Formula	Symmetry	System	Theory	Remark	Result
HZO	No. 7	defect pair of silicon at the hafnium position and carbon at the oxygen position, polar orthorhombic phase, Hf and Zr in alternate (001) planes, charge -2, at a 4-fold site of O, C1 symmetry	RPBE at r2SCAN's lattice	the structure may be metastable in r2SCAN	mean distance from Si to 3 O neighbours (for the defect's Si) 1.707 Å; bond length C-Si (at the defect) 1.824 Å
monoclinic hafnium oxide	-	defect pair of an oxygen monovacancy and barium at the hafnium position, on the O site with 3 Hf neighbours at a mean 2.08 Å, net spin 0 μB at charge 0 and 1 μB at charge -1	DD-r2SCAN	-	transition level above valence band (0/-1) 5.13 eV; transition level below conduction band (0/-1) 1.45 eV
substrate-free Hf0.5Zr0.5O2 film with a thickness of 6 cation layers, cut parallel to the (100) plane of the polar Pca21 crystal	-	polar axis c, Hf and Zr in alternate planes, 1×2 cell, bare, doped with 1 Ca for Hf and 1 O vacancy per 51 Å² cell, dopants in the middle layers	LDA on r2SCAN+rVV10 geometries	not checked against measurements; the doped film is only metastable; includes a rearrangement of a face; its sign can depend on which middle layer the dopants took	change on doping in the vacuum-level step (face with the higher vacuum level before doping minus face with the lower vacuum level before doping) -0.19 eV
monoclinic ZrO2	P21/c	Ca on Zr's site next to F on O's site, charge 0, spin 1/2, on the O site with 3 Zr at a mean 2.09 Å, about C1 symmetry, nucleus: O with 1 O at 2.13 Å and 4 Zr at 2.22 to 2.35 Å, 2.13 Å from the atom with the most spin	HSE06	this charge is never the stable one	principal ¹⁷O hyperfine value (smallest in size) -9.55 MHz; principal ¹⁷O hyperfine value (middle in size) -10.2 MHz; principal ¹⁷O hyperfine value (largest in size) -185 MHz; core-polarization part of the isotropic ¹⁷O hyperfine coupling 50.1 MHz
V_O carrying 2 extra F atoms near the amorphous HfO2/single-layer WS2 interface	-	1.1 Å into the amorphous HfO2 from interface 1	HSE06+D3(BJ)	one site in one model; the defect moves or rebonds away from this site; a lower structure may be missing; not checked against measurements	binding energy (positive if bound) relative to 2 free F atoms (Fermi level at the VBM of monolayer WS2) 6.48 eV; binding energy (positive if bound) relative to 2 free F atoms (Fermi level at mid-gap of monolayer WS2) 8.55 eV; binding energy (positive if bound) relative to 2 free F atoms (Fermi level at the CBM of monolayer WS2) 10.62 eV
CH3OH* → CH2OH* + H* on Ru(0001) already carrying 9.8 × 10¹⁴ CO/cm²	-	1.02 nm² cell	rev-vdW-DF2	not checked against measurements	reaction energy (each species adsorbed separately) 0.18 eV
wurtzite-structure GaN with 8.33% of its cation sites occupied by Fe	-	stress-free, one quasi-random Ga44Fe4N48 cell, lowest unconstrained path found for polarization reversal in 48 formula units	HSE06 on r2SCAN+rVV10 geometries	not checked against measurements	switching barrier 110.9 meV per formula unit
gas-phase dissociation VCl3(NEt2) → VCl3 + NEt2	-	-	r2SCAN-D4//ωB97X-D3(BJ)	not checked against measurements	bond dissociation energy at 0 K 2.93 eV
Au adatom on freestanding monolayer 2H-WSe2 under 2% biaxial tensile strain	-	-	dielectric-dependent range-separated hybrid r2SCAN	such values missed their lab check	transition level above valence band (+1/0) 0.47 eV; transition level below conduction band (+1/0) 1.82 eV; transition level relative to the vacuum level (+1/0) -5.38 eV; transition level above valence band (0/-1) 1.94 eV; transition level below conduction band (0/-1) 0.35 eV; transition level relative to the vacuum level (0/-1) -3.91 eV
P replacing Ir at the coincidence interface of IrAl(110) with O-terminated α-quartz SiO2(0001)	-	one solute atom per 1.27 nm², matched at 10:6 surface cells, rotated by 0°, SiO2 strained by 1.4% and -0.6%	r2SCAN	not checked against measurements; an idealized interface, with no sites tried inside the SiO2; the partner has distorted; the host has moments that may be an artifact	segregation energy from a substitutional site in bulk IrAl (negative if bound) (most stable site) -5.47 eV
O on Te's site beside O on Te's site in the same plane in free-standing monolayer 2H-MoTe2	-	-	HSE06	such sites, shapes and spins missed their lab check	net spin moment (charge +1) 1 μB; net spin moment (charge 0) 0.0 μB
gas-phase reaction RuO(NH2)2F2 + NH3 → RuO(NH2)3F + HF	-	-	ωB97M-V//ωB97X-D3(BJ)	this method missed its lab check on transition metals' reaction enthalpies	reaction enthalpy at 298 K 8.1 kJ/mol; Gibbs energy of reaction at 100 °C and 1 bar 10.5 kJ/mol; Gibbs energy of reaction at 200 °C and 1 bar 10.9 kJ/mol; Gibbs energy of reaction at 300 °C and 1 bar 11.1 kJ/mol; Gibbs energy of reaction at 400 °C and 1 bar 11.1 kJ/mol
amorphous InGaO_x (In/Ga = 1/2)	-	Ga atom (bonded to 4 O; 3.29 Å from the defect) at an O vacancy (charge 0; the missing O was bonded to 1 In and 2 Ga; nearest metals Ga at 1.5 Å, In at 1.5 Å, Ga at 2.5 Å, Ga at 3.3 Å and In at 3.4 Å)	r2SCAN	not checked against measurements; a learned potential made the glass; with the core hole its sign may differ	initial-state Ga 1s binding-energy shift (relative to its element's mean in the defect-free film) -0.31 eV; initial-state Ga 1s binding-energy shift (relative to the same atom without the defect) -0.09 eV
reaction Rh(EtCp)(chd)* → Rh(EtCp)* + chd* on Rh(211) precovered with 7.9 NH per nm²	-	1.78 nm² cell, chd: 1,3-cyclohexadiene	RPBE//rev-vdW-DF2	any barrier to entering the layer is left out	energy of the transition state relative to the gas-phase reactant 3.58 eV
aluminum arsenide	No. 216	lattice Al atom given an initial recoil energy, bonded to 4 As, 144-atom cell at 0 K, kicked along [0.27 -0.77 1], 48° from pointing at a bonded neighbour, on a line that passes 1.0 Å from the Al atom 3.9 Å ahead, one trajectory after a recoil of 10.9 eV	PBEsol on r2SCAN geometries	not checked against measurements	energy stored in the relaxed damage 4.61 eV
gallium phosphide	No. 186	wurtzite structure, in tension along [0001], other stresses relaxed	HSE06 on r2SCAN geometries	on a coarse k-mesh that may miss the band edges	band gap (at r2SCAN's highest stress) 0.87 eV
polar orthorhombic (Pca21) ZrO2 with La on 6.25% of the cation sites and Ta on 6.25% of the cation sites	-	(001) film at -2% biaxial strain, one quasi-random Zr28La2Ta2O64 cell, lowest unconstrained path found for polarization reversal in 32 formula units	r2SCAN	not checked against measurements	switching barrier 18.6 meV per formula unit
amorphous In-Ga-Zn oxide (In:Ga:Zn = 3:2:1)	-	In atom (bonded to 5 O at 2.07 to 2.24 Å), defect-free, quenched sample 7	r2SCAN	such values missed their lab check, which had only other elements; a learned potential made the glass	quadrupole coupling C_Q of ¹¹⁵In 348 MHz; field-gradient asymmetry η 0.83
rutile SnO2	P42/mnm	In on Sn's site next to N on O's site, charge +4, C1 symmetry, local vibrational mode: the 3rd highest of 4	r2SCAN	its lab check passed, but had no case like this; may lie within the host's longitudinal optical band	isotope shift of the harmonic wavenumber (¹⁵N in place of ¹⁴N at the defect's N) -4.3 cm-1
reaction Al(Me-amd)* → Al* + Me-amd* on Al-terminated NiAl(100)	-	Me-amd: N,N'-dimethylacetamidinate	RPBE//rev-vdW-DF2	-	activation barrier from the adsorbed reactant 0.64 eV
polar orthorhombic (Pca21) ZrO2 with Be on 3.12% of the cation sites and compensating vacancies on 1.56% of the O sites	-	(001) film at +2% biaxial strain, one quasi-random Zr31BeO63 cell, lowest unconstrained path found for polarization reversal in 32 formula units	HSE06 on r2SCAN+rVV10 geometries	the saddle is unconfirmed	calculated band gap (at the transition state) 5.59 eV
NH3* → NH2* + H* on Mo(110) already carrying 1.8 × 10¹⁴ CH2CHCHCH2/cm²	-	1.12 nm² cell	rev-vdW-DF2	the layer has a lower arrangement that the search missed	N-H distance in the transition state (breaking bond) 1.31 Å; magnitude of the transition state's imaginary frequency (rigid slab) 1273 cm-1; net Bader charge on the adsorbate in the transition state -0.35 e; zero-point correction to the forward barrier -0.19 eV
a bilayer of PtSSe (Se-Pt-S from the bottom) on H-MoTe2 in AbA BaC stacking	-	sites lettered from the bottom, anions in capitals, strained to a common lattice	LDA	not checked against measurements	interlayer spacing between the facing atomic planes 3.124 Å; electrostatic potential step (vacuum above minus below) -823.3 mV; interlayer shear mode of rigid layers 17.8 cm-1; interlayer breathing mode of rigid layers 28.3 cm-1
titanium silicon carbide	No. 194	yttrium diffusion via vacancies, on Si's site, paired with a vacancy of Si	r2SCAN	-	Bader charge of Y (in the lowest state) 0.75 e; magnetic moment of Y (in the lowest state) 0 μB; relaxation volume (in the lowest state) 10.1 Å³; shortest Y-Ti distance (in the lowest state) 2.79 Å; shortest Y-Si distance (in the lowest state) 3.04 Å
hydroxylated α-Al2O3(0001) slab carrying 15.3 bridging OH groups per square nanometer of surface	-	surface O atom (bonded to H and 2 Al, and to Al of the adsorbate; donating 2 H bonds to O; 0.1 Å below the adsorbate-free surface's top heavy atom) beside the adsorbed product of the step O-AlMe(OiPr)* + O3 → O-AlMe(OCMe2-OOOH)* (earlier: AlMe2(OiPr) monomer binds at O-H and loses Me as CH4), coverage 0.73 per nm²	r2SCAN ΔSCF on r2SCAN+rVV10 geometries	its lab check passed, but had no case like this; the product may have lower forms	core-level O 1s binding energy (from the vacuum level of the adsorbate-free surface, calibrated to one measured line) 535.90 eV; core-level O 1s binding-energy shift (relative to the substrate's own line) 1.66 eV; initial-state part of the O 1s shift (relative to the substrate's own line) 1.04 eV; final-state (screening) part of the O 1s shift (relative to the substrate's own line) 0.62 eV
a single Nb adatom on Cu(110)	-	-	transition-state theory on RPBE with r2SCAN+rVV10's prefactor	the same calculation in r2SCAN+rVV10 missed its lab check on barriers; the adatom is metastable, as it's lower once it enters or rearranges the surface; functionals disagree on its spin; the prefactor is assumed, and may be tenfold off	rate per path of exchange with a surface atom (25 °C) 2.8e+10 s⁻¹; rate per path of exchange with a surface atom (100 °C) 6.5e+10 s⁻¹
reaction RuCp2* → Ru(cyclo[CCHCHCHCH])(Cp)* + H* on Al/Ru-terminated RuAl(110)	-	-	rev-vdW-DF2	-	C-H distance in the transition state (breaking bond) 1.47 Å; magnitude of the transition state's imaginary frequency (rigid slab) 657 cm-1; net Bader charge on the adsorbate in the transition state -0.25 e; zero-point correction to the forward barrier -0.14 eV
RhAl (CsCl prototype), Σ5 (310)[001] symmetric tilt GB, Ag on Al site	-	substituting for Al 1.9 Å from the boundary plane, one solute atom per 0.84 nm²	r2SCAN	not checked against measurements	segregation energy from a substitutional site in bulk RhAl (negative if bound) -0.05 eV
an O vacancy with added S near the interface of amorphous SiO2 on amorphous InGaZnO4	-	3.3 Å into the amorphous InGaZnO4 from interface 1	TASK	one site in one model; shallow levels aren't counted; the passivant doesn't stay bonded at the defect; includes a wider rearrangement of the stack; a more oxidized form may be more stable	stable charge with the Fermi level at the VBM of amorphous InGaZnO4 6 e; stable charge with the Fermi level at the CBM of amorphous InGaZnO4 0.00 e
BN	F-43m	Pt on B's site	HSE06	-	distance from the Pt atom to its nearest neighbour, N (charge -1) 1.91 Å; displacement of the Pt atom from the lattice site (charge -1) 0.11 Å; distance from the Pt atom to its nearest neighbour, N (charge -2) 1.93 Å; displacement of the Pt atom from the lattice site (charge -2) 0.03 Å; distance from the Pt atom to its nearest neighbour, N (charge -3) 1.95 Å; displacement of the Pt atom from the lattice site (charge -3) 0.02 Å
aluminum nitride	-	defect pair of hafnium at the aluminum position and carbon at the nitrogen position, charge +1, spin 1/2, about C3v symmetry, nucleus: N with 4 Al at 1.90 to 1.95 Å, 5.09 Å from the atom with the most spin	DD-PBE0 on HSE06 geometries	-	isotropic ¹⁴N hyperfine coupling a 0.46 MHz; axial ¹⁴N hyperfine coupling b (A∥ = a + 2b) 0.47 MHz; quadrupole coupling eQVzz/h of ¹⁴N 0.48 MHz; net spin on the atom (in its Voronoi cell) 0.008 electrons
polar orthorhombic (Pca21) ZrO2 with Gd on 12.5% of the cation sites and compensating vacancies on 3.12% of the O sites	-	(001) film at 0% biaxial strain, one quasi-random Zr28Gd4O62 cell, uniform polarization reversal through the tetragonal structure	r2SCAN+rVV10	not checked against measurements; a more distorted form of the stress-free polar phase is lower; the tetragonal structure is distorted; the reversed state isn't stable	barrier to reach the tetragonal phase 8.1 meV per formula unit